Computed values

[rev-vdW-DF2] Cu(dmap)2 adsorbed on Al-terminated θ-CuAl2(001) precovered with 21.9 Cu per nm², 1.83 nm² cell, dmap: 1-dimethylamino-2-propoxide (remark: the surface itself rearranges; a bond is so stretched that an adsorbate may be little more than its pieces; the layer has a lower arrangement that the search missed; the layer is metastable): shortest Cu_ads–Cu_surf distance = 2.41 Å, d_min(O–Cu), adsorbate O to surface Cu = 1.96 Å, d_min(N–Cu), adsorbate N to surface Cu = 2.09 Å, longest C–C bond in the adsorbed species = 1.54 Å, longest C–O bond in the adsorbed species = 1.43 Å, Cu–N bond length in the adsorbate = 2.09 Å
[rev-vdW-DF2] CuCp adsorbed on Cu(111): shortest Cu_ads–Cu_surf distance = 2.39 Å, Cu–C bond length in the adsorbate = 2.19 Å, r(C–C) within the adsorbate = 1.43 Å